{"formula": "Li₂Ag₂VO₄", "sg": "Amm2", "xc": "PBE+U", "formation energy from the elements [eV atom⁻¹]": -1.6}
{"formula": "LiSrP", "sg": "P-62m", "xc": "PBE", "formation energy from the elements [eV atom⁻¹]": -1.0}
{"formula": "In3Ga2P2As3", "sg": "R3m", "xc": "SevenNet-0 (machine-learned potential)", "formation energy from the elements [eV atom⁻¹]": -0.3}
{"formula": "WPtSe₂Te₂", "sg": "P3m1", "xc": "r²SCAN", "remark": "doubtful: it includes the strain energy of another functional's geometry", "formation energy from the elements [eV atom⁻¹]": -0.2}
{"formula": "GeSn₃Zn₂O₆", "sg": "P4mm", "xc": "rev-vdW-DF2", "formation energy from the elements [eV atom⁻¹]": -1.3}
{"formula": "Li₂Ca₄ZnCd", "sg": "R3̄m", "xc": "PBE", "formation energy from the elements [eV atom⁻¹]": -0.1}
{"formula": "CrFe2", "sg": "Fmmm", "xc": "rSCAN", "remark": "not the ground state; doubtful: it includes the strain energy of another functional's geometry", "formation energy from the elements [eV atom⁻¹]": 0.2}
{"formula": "MgZnO₂", "sg": "Cm", "xc": "PBE", "formation energy from the elements [eV atom⁻¹]": -2.0}
{"formula": "LiInS₂", "sg": "Pna2₁", "xc": "PBEsol", "formation energy from the elements [eV atom⁻¹]": -1.0}
{"formula": "Pt₃PdGe₂Si₂", "sg": "Pm", "xc": "rev-vdW-DF2", "remark": "doubtful: it includes the strain energy of another functional's geometry", "formation energy from the elements [eV atom⁻¹]": -0.5}
{"formula": "CoPtSi₄", "sg": "P4/mmm", "xc": "PBEsol", "formation energy from the elements [eV atom⁻¹]": -0.5}
{"formula": "Ag₂TaNbO₆", "sg": "R3", "xc": "LDA", "remark": "doubtful: it includes the strain energy of another functional's geometry", "formation energy from the elements [eV atom⁻¹]": -2.2}
{"formula": "BaMnPbBi", "sg": "Imm2", "xc": "PBE", "formation energy from the elements [eV atom⁻¹]": -0.2}
{"formula": "CsYMoWO8", "sg": "P3m1", "xc": "PBE", "formation energy from the elements [eV atom⁻¹]": -2.5}
{"formula": "Hf₄NbN₅", "sg": "I4/mmm", "xc": "PET-OMat-S (machine-learned potential)", "formation energy from the elements [eV atom⁻¹]": -1.6}
{"formula": "LiCdH₂", "sg": "P4/mmm", "xc": "WC", "remark": "doubtful: it includes the strain energy of another functional's geometry", "formation energy from the elements [eV atom⁻¹]": 0.0}
{"formula": "Hf3SiO8", "sg": "Cmmm", "case": "Pmmn order", "xc": "PBEsol", "formation energy from the elements [eV atom⁻¹]": -3.3}
{"formula": "Ag₃Zn₃Ga₂", "sg": "Pmm2", "xc": "PET-OMat-S (machine-learned potential)", "formation energy from the elements [eV atom⁻¹]": 0.0}
{"formula": "Pb₂GeGa₅", "sg": "P3m1", "xc": "PBEsol", "formation energy from the elements [eV atom⁻¹]": 0.1}
{"formula": "MnS", "sg": "R3̄m", "experimental value": "MnS (green, I, Fm-3m): formation enthalpy = -48.8 kcal/mol", "xc": "PBEsol", "remark": "doubtful", "formation energy from the elements [eV atom⁻¹]": -0.5}
{"formula": "Pd3Nb2Te8", "sg": "Pbam", "xc": "PBE", "formation energy from the elements [eV atom⁻¹]": -0.4}
{"formula": "Ag₄PdCuSn₂", "sg": "Pm", "xc": "PBEsol", "formation energy from the elements [eV atom⁻¹]": -0.1}
{"formula": "Mg₃HgSe₂Te₂", "sg": "Pmmm", "xc": "r²SCAN", "formation energy from the elements [eV atom⁻¹]": -0.8}
{"formula": "HfZr₃S₈", "sg": "Cmmm", "xc": "PBEsol", "formation energy from the elements [eV atom⁻¹]": -1.3}
{"formula": "Ge₂Mg₂SeTe₃", "sg": "P4/mmm", "xc": "PET-OMat-S (machine-learned potential)", "formation energy from the elements [eV atom⁻¹]": -0.5}
{"formula": "CuAlF₂Cl₂", "sg": "P4mm", "xc": "PBE+D3(BJ)", "formation energy from the elements [eV atom⁻¹]": -1.8}
{"formula": "TiHfC2", "sg": "P3m1", "xc": "PBEsol", "formation energy from the elements [eV atom⁻¹]": -0.6}
{"formula": "Sn₂ZnO₃", "sg": "P4/nmm", "xc": "rev-vdW-DF2", "formation energy from the elements [eV atom⁻¹]": -1.4}
{"formula": "RuIrSi₄", "sg": "P4/mmm", "xc": "r²SCAN", "remark": "doubtful: it includes the strain energy of another functional's geometry", "formation energy from the elements [eV atom⁻¹]": -0.4}
{"formula": "AlTaO4", "sg": "P-4m2", "xc": "revPBE", "remark": "doubtful: it includes the strain energy of another functional's geometry", "formation energy from the elements [eV atom⁻¹]": -2.5}
{"formula": "HfTa₂C₃", "sg": "Cmcm", "xc": "LDA", "remark": "doubtful: it includes the strain energy of another functional's geometry", "formation energy from the elements [eV atom⁻¹]": -0.8}
{"formula": "Li2NbOsO6", "sg": "R-3", "xc": "PBE", "remark": "doubtful: it includes the strain energy of another functional's geometry", "formation energy from the elements [eV atom⁻¹]": -1.9}